- BiSbTe3 (space group P2/m), W on Bi's site, an ordered alloy: r2SCAN+rVV10 Bader charge on W for defect charge state q = +3 1.02 e, Bader charge on W for defect charge state q = 0 0.88 e